DFT results

When the (1 0 0) surface plane of tetragonal Pd3Ni in #139 (thickness t = 7.6 Å) is calculated with HSE03 (remark: doubtful: the cells may be in different spin or electronic states, so their differences needn't come from the stated change), the density of states N(E) averaged over approximately E_F ± 0.2 eV is 0.450 states/eV per atom, the spin polarization near E_F is -52.46 % and the maximum atom-resolved spin moment is 1.568 μ_B. When a neutral C interstitial in Ca2Ir3ZnGa4 in P-4m2 (30-atom cell) is calculated with LDA, the density of states N(E) averaged over approximately E_F ± 0.4 eV is 0.453 states/eV per atom.